First-principles data

A (0 0 1) slab of RhNiAs in P4/nmm, tetragonal (12.2 Å film) was studied in DFT-PBEsol, where its density of states within about 0.2 eV of the Fermi level equals 0.336 states/eV per atom.
Within optB88-vdW, In in P63/mmc is found to have a density of states within about 0.2 eV of the Fermi level of 0.449 states/eV per atom and a mean Fermi velocity of 10.34 10⁵ m/s.
The (010) surface of VCrH in Cm (4.3 Å film) was studied in DFT (LDA) (remark: doubtful), where its density of states within about 0.2 eV of the Fermi level equals 0.983 states/eV per atom.
Within DFT-PBE, a (1 1 0) slab of TiWRh₂ in P4/mmm, tetragonal (5.9 Å film) is found to have a density of states within about 0.2 eV of the Fermi level of 0.999 states/eV per atom.
The (10-11) surface of Ta2VN3 in P-62m (9.6 Å film) was studied in DFT-PBE, where its density of states within about 0.2 eV of the Fermi level equals 0.405 states/eV per atom.
A (11-20) slab of HfNiSi₄ in R-3m, rhombohedral (7.3 Å film) was studied in optB88-vdW, where its density of states within about 0.2 eV of the Fermi level equals 0.437 states/eV per atom.
Within DFT (LDA), a (0001) slab of Fe₂O₃ in R-3c, rhombohedral (8.9 Å film) is found to have a density of states within about 0.2 eV of the Fermi level of 1.111 states/eV per atom, a spin polarisation near the Fermi level of -41.90 % and a largest spin moment on one atom of 3.449 μB.
A (0 1 0) slab of TiWAl₆ in C2/m, monoclinic (5.7 Å film) was studied in DFT-PBE, where its density of states within about 0.2 eV of the Fermi level equals 0.595 states/eV per atom.
A (0001)-oriented slab of Fe (about 10 Å thick, with Cu for the outermost Fe) was studied in DFT (LDA) (remark: doubtful), where its density of states within about 0.2 eV of the Fermi level equals 0.912 states/eV per atom.
Within DFT (LDA), HfZrN₂ in P4/mmm, tetragonal is found to have a density of states within about 0.2 eV of the Fermi level of 0.307 states/eV per atom and a mean Fermi velocity of 10.14 10⁵ m/s.
Within DFT-PBE, a (1 1 0) slab of TiTaNbC₃ in I4mm, tetragonal (8.9 Å film) is found to have a density of states within about 0.2 eV of the Fermi level of 0.257 states/eV per atom.
Within LDA (VWN), CdI2-type PtSe₂ is found to have a density of states within about 0.2 eV of the Fermi level of 0.250 states/eV per atom.
The (100) surface of Ru2PAs in Pmn21 (4.8 Å film) was studied in DFT-PBEsol, where its density of states within about 0.2 eV of the Fermi level equals 1.028 states/eV per atom.
Within DFT-PBEsol, the (11-20) surface of AgAl6 in R-3 (7.5 Å film) is found to have a density of states within about 0.2 eV of the Fermi level of 0.365 states/eV per atom.
A (1 1 0) slab of FeCoNi₂ in Pmmm, orthorhombic (8.0 Å film) was studied in DFT-PBEsol, where its density of states within about 0.2 eV of the Fermi level equals 0.925 states/eV per atom, its spin polarisation near the Fermi level equals -66.59 % and its largest spin moment on one atom equals 2.786 μB.
A (10-10) slab of W₂Mo in P-3m1, trigonal (11.6 Å film) was studied in DFT (LDA), where its density of states within about 0.2 eV of the Fermi level equals 0.670 states/eV per atom.
The (100) surface of MoReNi4 in C2/m (11.5 Å film) was studied in DFT-PBEsol, where its density of states within about 0.2 eV of the Fermi level equals 0.982 states/eV per atom.
Within DFT-r2SCAN, Ag₂In in R3m, rhombohedral is found to have a density of states within about 0.2 eV of the Fermi level of 0.286 states/eV per atom and a mean Fermi velocity of 11.11 10⁵ m/s.
A (1 0 0) slab of D023 HfAl₃ (10.0 Å film) was studied in DFT-PBEsol, where its density of states within about 0.2 eV of the Fermi level equals 0.412 states/eV per atom.
A (1 1 1) slab of fcc Ag (11.7 Å film) was studied in DFT-PBEsol, where its density of states within about 0.2 eV of the Fermi level equals 0.276 states/eV per atom.
Within rev-vdW-DF2, HfPdBi in I4mm, tetragonal is found to have a density of states within about 0.2 eV of the Fermi level of 0.475 states/eV per atom and a mean Fermi velocity of 5.623 10⁵ m/s.
Within DFT (LDA), B20 PtAl in P2₁3, cubic (remark: doubtful) is found to have a density of states within about 0.2 eV of the Fermi level of 0.182 states/eV per atom.
Within DFT-PBE, the (100) surface of Mn2FeGe in Ama2 (6.2 Å film) is found to have a density of states within about 0.2 eV of the Fermi level of 1.117 states/eV per atom, a spin polarisation near the Fermi level of -6.67 % and a largest spin moment on one atom of 2.621 μB.
A (1 0 0) slab of In₆Al in C2/m, monoclinic (17.5 Å film) was studied in DFT-PBE, where its density of states within about 0.2 eV of the Fermi level equals 0.494 states/eV per atom.